Calculated properties

MS-PBEl predicts that ordered Ba0.5Sr0.5Sb2 (P-1) ((2+2) SL) has a density of electronic states g(E) within roughly 0.4 eV on either side of the Fermi level of 0.185 states/eV per atom.
MS-PBEl predicts that CoPb2 (I4/mcm) has a density of electronic states g(E) within roughly 0.4 eV on either side of the Fermi level of 0.811 states/eV per atom.
OFR2 gives ordered Mo3Mg0.5Cd0.5 (P-4m2) ((2+2) SL) (remark: doubtful: the average over energy may be far from the value at the Fermi level itself, and can even change the other way) a density of electronic states g(E) within roughly 0.4 eV on either side of the Fermi level of 0.773 states/eV per atom.
r²SCAN gives MgHfZr (P2/m) ((1+1) SL) a density of electronic states g(E) within roughly 0.4 eV on either side of the Fermi level of 0.634 states/eV per atom.
GGA-PBEsol predicts that Hf4Co2NiPd (Pmm2) (1 + 1 superlattice) has a density of electronic states g(E) within roughly 0.4 eV on either side of the Fermi level of 0.724 states/eV per atom.
HSE03 gives Ti6SnPb (Pm-3) (1 + 1 superlattice) a density of electronic states g(E) within roughly 0.4 eV on either side of the Fermi level of 1.266 states/eV per atom.
LDA gives ZrNbMo2SiGe (Pm) ((1+1) SL) a density of electronic states g(E) within roughly 0.4 eV on either side of the Fermi level of 0.631 states/eV per atom.
LDA predicts that RuWO4 (Cmmm) (1 + 1 superlattice) has a density of electronic states g(E) within roughly 0.4 eV on either side of the Fermi level of 0.509 states/eV per atom.
TASK gives ReTe2 (P6_3/mmc) a density of electronic states g(E) within roughly 0.4 eV on either side of the Fermi level of 0.588 states/eV per atom.
GGA-PBEsol gives VRuCoPt (Pmmm) a density of electronic states g(E) within roughly 0.4 eV on either side of the Fermi level of 0.843 states/eV per atom.
MS-PBEl predicts that SrSb2 (P2_1/m) has a density of electronic states g(E) within roughly 0.4 eV on either side of the Fermi level of 0.246 states/eV per atom.
GGA-PBEsol predicts that NiIr2Si2 (P-3m1) has a density of electronic states g(E) within roughly 0.4 eV on either side of the Fermi level of 0.455 states/eV per atom.
r²SCAN predicts that TaMoCu3Ni3 (P-6m2) ((1+1) SL) has a density of electronic states g(E) within roughly 0.4 eV on either side of the Fermi level of 1.009 states/eV per atom.
LDA predicts that La2Y2Mg2AlGa (P4mm) (1 + 1 superlattice) has a density of electronic states g(E) within roughly 0.4 eV on either side of the Fermi level of 0.850 states/eV per atom.
v2-sregTM gives W4RuRhAg2 (P4/mmm) (1 + 1 superlattice) a density of electronic states g(E) within roughly 0.4 eV on either side of the Fermi level of 0.769 states/eV per atom.
GGA-PBEsol predicts that Nb6TlIn (P-4m2) ((2+2) SL) has a density of electronic states g(E) within roughly 0.4 eV on either side of the Fermi level of 1.275 states/eV per atom.